Computed values

1. trigonal HfSnSe2Te2 [P-3m1, No. 164], -2.4% [0001] uniaxial strain: r2SCAN+D3(BJ) strain averaged over the two transverse directions 0.290 %
2. BaSrAgBi [F-43m], at 6 GPa: hybrid DFT (HSE06) (remark: doubtful: the gap is so narrow that the bands may be crossed or inverted) calculated minimum vertical band gap 0.706 eV
3. rhombohedral Ta2CoAl3 [R-3m, No. 166]: SevenNet-l3i5 (machine-learned potential) modulus of rigidity (Hill average) 76.60 GPa, Hill-averaged Young's modulus 199.7 GPa, elastic stiffness c11 257.4 GPa, elastic stiffness c12 117.7 GPa, elastic stiffness c13 113.2 GPa, elastic stiffness c33 326.0 GPa
4. tetragonal ordered Mg0.8Zn0.2S0.8Te0.2 [I-4, No. 82]: B3LYP calculated energy gap 4.11 eV